Task: estimate the revTPSS result for Mg4Rh3Ni (space group R-3m).
Answer: calculated energy gap 0.0 eV

Q: What does HSEsol give for Al8NiZr2 (space group P4/mmm, #123)?
A: The calculated energy gap is 0.0 eV.

Task: estimate the HSE06 hybrid DFT result for Al4GaN5 (space group I-4, #82) (pressure: 2.5 GPa).
Answer: calculated energy gap 4.6 eV

Q: What does rev-vdW-DF2 give for Co4La3LuSi4 (space group I4mm, #107)?
A: The calculated energy gap is 0.0 eV.

Task: estimate the HSE06 hybrid DFT result for CuSe2Y (space group R-3m, #166).
Answer: calculated energy gap 2.6 eV

Q: What does HISS+SOC give for BiO8SbSc2 (space group Immm, #71)?
A: The calculated energy gap is 3.5 eV.

Task: estimate the r2SCAN+SOC result for AlMo4 (space group I4/m, #87).
Answer: calculated energy gap 0.0 eV

Q: What does PBE0 give for LaTe2Tl (space group R3m, #160)?
A: The calculated energy gap is 2.2 eV.

Task: estimate the r2SCAN meta-GGA result for B6MoTa3W2 (space group C2, #5).
Answer: calculated energy gap 0.0 eV

Task: estimate the r2SCAN meta-GGA result for CoMo2Ta3 (space group P4/mmm, #123).
Answer: calculated energy gap 0.0 eV

Q: What does DFT (PBEsol) give for CdNaRbS4Sn (space group I-4, #82)?
A: The calculated energy gap is 1.9 eV.

Q: What does HSE06+D3(BJ) give for BiSbSTe2 (space group C2/m) (remark: doubtful: the gap is so narrow that the bands may be crossed or inverted)?
A: The calculated energy gap is 0.1 eV.